Simulation summary

Calculations on Ba3Er2O6 (R-3c) with the free ion's multiplets yield a free f ion's effective moment at 300 K of 9.6 μB.
With vdW-DF-cx, we obtain for NbHSe2 (P63/mmc, No. 194) an energy of formation of -0.80 eV/atom.
Calculations on H6Si5O7 (C2, No. 5) with DFT (PBE) yield a volume of 17.7 Å³/atom.
With r²SCAN+rVV10, we obtain for CsLiHgS2 (I-4m2, No. 119) a net moment of 0.00 μB/atom.
With HSE06 hybrid DFT, we obtain for LuYTaVO8 (P2, No. 3) a calculated band gap of 3.79 eV.
With DFT (PBE), we obtain for CaNiBN (P4/nmm, No. 129) a calculated band gap of 0.00 eV.
Calculations on SnSe (Pm-3m) with HSEsol yield a net moment of 0.00 μB/atom.
With DFT (PBE), we obtain for marcasite FeS2 (Pnnm) (no spin) an energy of formation of -0.53 eV/atom. Experimentally, FeS2 (marcasite, Pnnm) has a formation enthalpy of -169.4 kJ/mol (298 K).
With AFQMC on cohesion (against r²SCAN), we obtain for KZnAs (P-6m2, No. 187) a correction by AFQMC to the cohesive energy of -0.04 eV per atom.
With HSE06 hybrid DFT, we obtain for lanthanum indate (LaInO3) (R3c, No. 161) a calculated least direct gap of 4.37 eV.
Calculations on ThFe8Al4 (I4/mmm) with r2SCAN meta-GGA yield a net moment of 1.47 μB/atom.
Calculations on Ba2FeUO6 (I4/mmm, No. 139) with r²SCAN+U yield a lead of parallel spins over the best other order of -1.7 meV per magnetic atom.
Calculations on TlRhSnBr6 (R3, No. 146) with vdW-DF-cx yield an energy of formation of -0.62 eV/atom.
Calculations on europium(II) metaborate (EuB2O4) (C2/c, No. 15) with r2SCAN meta-GGA yield an energy of formation of -2.86 eV/atom.
With r2SCAN meta-GGA, we obtain for TaNi4Be2 (P42/mnm, No. 136) a volume of 10.6 Å³/atom.
With the learned potential PET-MAD, at its own relaxed structure and not DFT's, we obtain for Li4Ag3Cu4O9 (C2/m) a volume in a learned potential, at its own relaxed structure of 10.71 Å³ per atom, a formation energy in a learned potential, at its own relaxed structures of -0.935 eV per atom and an energy above rivals in a learned potential, at its own relaxed structures of 113 meV per atom.